Crystal, Space group, Case, Functional, Remark, Result, expt.
MgCp2 adsorbed on amorphous SiO2 with 4.1 Si-CH3 per nm², -, "coverage 0.69 per nm², intact", rev-vdW-DF2//r2SCAN+rVV10, "not checked against measurements; one small patch, and a learned potential made the glass", adsorption energy (negative if bound) -0.45 eV, -
amorphous In-Ga-Zn-O (In:Ga:Zn = 3:1:2), -, "O atom (of a hydroxyl; neighbours Zn at 2.02 Å (which has 4 O), In at 2.24 Å (5 O); H at 0.985 Å; 0.98 Å from the defect) at interstitial H (charge -1; as a hydroxyl; nearest metals Zn at 2.4 Å, Zn at 2.4 Å, Zn at 2.6 Å, In at 2.6 Å and In at 2.7 Å)", HSE06 ΔSCF on r2SCAN geometries, "a learned potential made the glass; it may ionize in a larger cell; metals trap two of the electrons, and in HSE06 such forms are almost never as stable as charge +1; without the cell's charged background, about 0.2 eV higher per unit of positive charge", core-level O 1s binding-energy shift (relative to its element's mean in the defect-free film) 0.83 eV, -
tellurium–gold neutral-atom pair in isolation, -, "lowest electronic state found, relative to the separate atoms", scalar-relativistic LDA, not checked against measurements, interaction energy (0.9 Å apart) 528.8 eV; interaction energy (1 Å apart) 334.6 eV; interaction energy (1.1 Å apart) 212.8 eV; interaction energy (1.2 Å apart) 135.8 eV; interaction energy (1.3 Å apart) 86.05 eV; interaction energy (1.4 Å apart) 53.91 eV, -
"loss of hydrogen to the surface, cyclo[CCH₂CH₂CHCHCHCH₂CH]* → cyclo[CCH₂CHCHCHCHCH₂CH]* + H*, on Al-terminated θ-CuAl₂(001)", -, -, harmonic transition-state theory on optB88-vdW//rev-vdW-DF2, the same calculation in rev-vdW-DF2 missed its lab check on barriers, "log10 of the forward rate constant in s⁻¹ (200 °C) 1.6; log10 of the forward rate constant in s⁻¹ (300 °C) 3.7; log10 of the forward rate constant in s⁻¹ (400 °C) 5.1; log10 of the backward rate constant in s⁻¹ (300 °C, per site at unit coverages) 6.6", -
glassy Ga₂O₃, -, "O atom (bonded to 3 Ga at 1.87 to 2.06 Å), defect-free, quenched sample 1", HSE06 on r2SCAN geometries, such values missed their lab check; a learned potential made the glass, quadrupole coupling C_Q of ¹⁷O -4.29 MHz, -
clean (001) surface of monoclinic HfO₂, -, "ordered monolayer of the sulfonic acid C4H10O3S (R-SO3H → RSO3* + H*, R = butyl, H* on a surface anion), 2.53 molecules per nm², 2 per cell", rev-vdW-DF2, this kind of calculation missed its lab check; includes a rearrangement of the surface, "monolayer thickness (from the uncoated surface's top atom to the molecules', not counting H) 5.1 Å", -
ZrCl₃ (zirconium(III) chloride), P6₃/mcm, -, rev-vdW-DF2, not checked against measurements; has imaginary modes; open d shells are described poorly without a U, energy of formation -1.93 eV per atom, ZrCl3 (phase not stated): formation enthalpy -170.7 kcal/mol (298 K)
C (carbon), Fd3̄m, "Mn interstitial, charge +1, no free-carrier scattering, 1e20 defects/cm³", r2SCAN + T-matrix and Boltzmann transport, "this method missed its lab check on dopants that give free carriers; rough, as a distortion around the defect is nearly unstable", reduction of the lattice thermal conductivity at 300 K 86 %; added thermal resistivity at 300 K 2.6 m K/kW, -
Cu (copper), Fm3̄m, substitutional Mn on the Cu site at the maximum of the generalized stacking fault energy (GSFE) curve for 1/6[112̄] slip on the (111) plane, r2SCAN, -, Bader charge of Mn (on the site nearest the fault plane) 0.70 e; distance from Mn to its nearest atom (on the site nearest the fault plane) 2.508 Å; Bader charge of Mn (far from the fault) 0.70 e; distance from Mn to its nearest atom (far from the fault) 2.555 Å; relaxation volume (far from the fault) 3.5 Å³, -
β-Si₃N₄(0001) surface with 6.0 NH₂/nm² and 6.0 NH/nm², -, "reaction N-H* + SiI4 → N-SiI3* + HI (first ligand exchange), 1.50 nm² cell", r2SCAN+rVV10, -, length of the new Si-N bond in the product 1.67 Å, -
ZrO₂ in the tetragonal P42/nmc phase with 12.5% titanium substitution on the cation sublattice, -, "clamped to the polar phase's (111) plane at +2% biaxial strain, in its own lowest orientation, one quasi-random Zr28Ti4O64 cell", r2SCAN+rVV10, "not checked against measurements; the tetragonal cell is distorted, and is tetragonal only on average", mean optical permittivity 5.16, -
polar o-Hf₀.₅Zr₀.₅O₂ with 18.8% of the cations replaced by Yb and 4.69% of the O sites left vacant as compensation, -, "stress-free, one quasi-random Hf13Zr13Yb6O61 cell, single domain, axis 1 the long one and 3 along the polarization as counted from fluorite", PBEsol, not checked against measurements; the polar phase is strongly distorted, piezoelectric constant e33 -0.42 C/m²; piezoelectric constant e31 0.26 C/m²; piezoelectric constant e32 -0.59 C/m²; piezoelectric constant e15 0.22 C/m²; piezoelectric constant e24 0.83 C/m², -